First-principles data

SevenNet-0 (machine-learned potential) run on VFe5C2 [P21] finished: ΔE_f = -0.15 eV atom⁻¹
r²SCAN run on tetragonal Sn4Se5 [I4/m, #87] finished: ΔE_f = -0.38 eV atom⁻¹